Simulation summary

When HfMn4Al [F-43m] is calculated with GGA-PBEsol, the a is 6.713 Å.

When Ni substituting for Au (site 1 of 2) in VAu3 [I4/mmm] (1 in 24) is calculated with r2SCAN meta-GGA, the a is 4.103 Å, the c-axis lattice parameter is 7.913 Å, the average distance from the dopant site to its 12 nearest neighbors is 2.800 Å and the change in average atomic volume is -1.359 %.

We ran r2SCAN meta-GGA on MgSc2Sn [P4/mmm] and found that its a is 4.540 Å and its c-axis lattice parameter is 4.309 Å.

When NbS4W [Cm] is calculated with r2SCAN+D3(BJ), the a is 5.624 Å, the lattice constant b is 3.247 Å and the c-axis lattice parameter is 24.40 Å.

When an As(Al) center in manganese aluminum (MnAl) [Pm-3m] (1 of 16 replaced) is calculated with r2SCAN meta-GGA, the a is 3.033 Å, the average distance from the dopant site to its 8 nearest neighbors is 2.607 Å and the change in average atomic volume is 0.214 %.

We ran r2SCAN meta-GGA on AlBa4Zn [P4/mmm] and found that its a is 4.180 Å and its c-axis lattice parameter is 15.44 Å.

When a Co(Zn) center in sanmartinite (zinc tungstate) (1 of 8 replaced) is calculated with HSE06 hybrid DFT, the a is 4.693 Å, the lattice constant b is 5.745 Å, the c-axis lattice parameter is 4.912 Å, the average distance from the dopant site to its 6 nearest neighbors is 2.107 Å and the change in average atomic volume is -0.066 %.

When MgZnSi2O6 [C2/c] is calculated with r2SCAN meta-GGA, the a is 9.682 Å, the lattice constant b is 9.084 Å and the c-axis lattice parameter is 5.281 Å.

We ran r2SCAN meta-GGA on a Ga(Al) center (site 1 of 6) in ordered Ta0.25Nb0.75Al3 [P2/m] (1 of 24 replaced) and found that its a is 5.069 Å, its lattice constant b is 5.420 Å, its c-axis lattice parameter is 9.189 Å, its average distance from the dopant site to its 12 nearest neighbors is 2.821 Å and its change in average atomic volume is 0.008 %.

We ran r2SCAN meta-GGA on Pt5Cu [Cmmm] and found that its a is 3.884 Å, its lattice constant b is 11.73 Å and its c-axis lattice parameter is 3.885 Å.

When a Mo(Cr) center in CrCu4Se4 [I-42m] (1 of 4 replaced) is calculated with GGA-PBEsol, the a is 5.495 Å, the c-axis lattice parameter is 11.21 Å, the average distance from the dopant site to its 4 nearest neighbors is 2.426 Å and the change in average atomic volume is 0.899 %.

We ran r2SCAN meta-GGA on a Ta(Ti) center (next to 2 Au, 6 Ga and 4 Ti) in AuGa5Ti6 [Immm] (1 of 18 replaced) and found that its a is 3.969 Å, its lattice constant b is 7.969 Å, its c-axis lattice parameter is 11.89 Å, its average distance from the dopant site to its 12 nearest neighbors is 2.820 Å and its change in average atomic volume is 0.209 %.

We ran r2SCAN meta-GGA on Pd15SiAl16 [Fm-3m] and found that its a is 12.22 Å.

When Se substituting for S (site 2 of 4) in Mg3Zn3S4Te2 [P3m1] (1 in 12) is calculated with r2SCAN meta-GGA, the a is 4.074 Å, the c-axis lattice parameter is 20.34 Å, the average distance from the dopant site to its 4 nearest neighbors is 2.538 Å and the change in average atomic volume is 0.815 %.

We ran r2SCAN meta-GGA on CsF2 [I4/mmm] and found that its a is 4.176 Å, its c-axis lattice parameter is 7.300 Å, its density is 4.458 g cm⁻³, its avg. NN distance rNN is 2.234 Å and its min. internuclear distance is 2.035 Å.

When Mo3Ta4 [R3m] is calculated with r2SCAN meta-GGA, the a is 4.572 Å and the c-axis lattice parameter is 19.54 Å.

When Ca5GePd2 [Fmmm] is calculated with r2SCAN meta-GGA, the a is 10.91 Å, the lattice constant b is 10.91 Å and the c-axis lattice parameter is 14.27 Å.

We ran r2SCAN+D3(BJ) on In3GaSe4 [Cm] and found that its a is 34.21 Å, its lattice constant b is 3.948 Å, its c-axis lattice parameter is 6.855 Å, its density is 5.343 g cm⁻³, its avg. NN distance rNN is 2.570 Å and its angle between the a and c axes of the conventional cell is 101.4 degrees.

When In substituting for Ge (site 2 of 2) in SiGe2N4 [P21/m] (1 in 8) is calculated with r2SCAN meta-GGA, the a is 8.021 Å, the lattice constant b is 3.048 Å, the c-axis lattice parameter is 7.954 Å, the average distance from the dopant site to its 4 nearest neighbors is 2.038 Å and the change in average atomic volume is 3.589 %.

When Si substituting for Bi in LaPd6Bi [P4/mmm] (1 in 4) is calculated with r2SCAN meta-GGA, the a is 4.193 Å, the c-axis lattice parameter is 8.013 Å, the average distance from the dopant site to its 12 nearest neighbors is 2.778 Å and the change in average atomic volume is -1.514 %.

When a F(O) center (4-fold site) in hafnium oxide (HfO2) [Pca21] (1 of 16 replaced) is calculated with r2SCAN meta-GGA, the a is 5.252 Å, the lattice constant b is 5.057 Å, the c-axis lattice parameter is 5.080 Å, the average distance from the dopant site to its 4 nearest neighbors is 2.278 Å and the change in average atomic volume is 1.028 %.

When HfCoGe2 [P4/nmm] is calculated with r2SCAN meta-GGA, the a is 3.773 Å, the c-axis lattice parameter is 8.773 Å, the density is 10.18 g cm⁻³, the avg. NN distance rNN is 2.536 Å and the min. internuclear distance is 2.342 Å.

When Cu2MgSSe3Si [Cm] is calculated with r2SCAN meta-GGA, the a is 7.915 Å, the lattice constant b is 7.936 Å and the c-axis lattice parameter is 6.627 Å.

We ran r2SCAN meta-GGA on CN5Zr6 [C2/m] and found that its a is 5.644 Å, its lattice constant b is 9.779 Å, its c-axis lattice parameter is 5.650 Å and its angle between the a and c axes of the conventional cell is 109.5 degrees.

We ran r2SCAN meta-GGA on an As(Se) center in stannite copper zinc germanium selenide [I-42m] (1 of 16 replaced) and found that its a is 5.561 Å, its c-axis lattice parameter is 11.24 Å, its average distance from the dopant site to its 4 nearest neighbors is 2.369 Å and its change in average atomic volume is -0.157 %.

When CoHfInNi [F-43m] is calculated with r2SCAN meta-GGA, the a is 6.259 Å, the density is 11.13 g cm⁻³, the avg. NN distance rNN is 2.710 Å and the avg. distance from Hf to its 8 NNs is 2.710 Å.

We ran r2SCAN meta-GGA on an As(O) center (1-fold site) in tetragonal perovskite lead titanate (1 of 18 replaced) (remark: doubtful) and found that its a is 3.829 Å, its c-axis lattice parameter is 4.851 Å and its change in average atomic volume is 7.393 %.

We ran r2SCAN meta-GGA on Ti3SiO8 [P2/m] and found that its a is 4.491 Å, its lattice constant b is 2.882 Å and its c-axis lattice parameter is 9.041 Å.

We ran r2SCAN meta-GGA on Mg3Zr2 [R-3m] and found that its a is 3.225 Å and its c-axis lattice parameter is 38.85 Å.

We ran r2SCAN meta-GGA on SSnTe [R3m] and found that its a is 7.902 Å and its c-axis lattice parameter is 19.15 Å.

We ran r2SCAN meta-GGA on a Nb(Mo) center (site 1 of 4) in Mo3N4Ru [P-6m2] (doped with 5.56% niobium) and found that its a is 2.864 Å, its c-axis lattice parameter is 22.55 Å, its average distance from the dopant site to its 6 nearest neighbors is 2.155 Å and its change in average atomic volume is 0.583 %.

When an O(N) center in ordered Ga0.25Al0.75N [I-42m] (1 of 20 replaced) is calculated with r2SCAN meta-GGA, the a is 4.401 Å, the c-axis lattice parameter is 8.820 Å, the average distance from the dopant site to its 4 nearest neighbors is 1.978 Å and the change in average atomic volume is 0.177 %.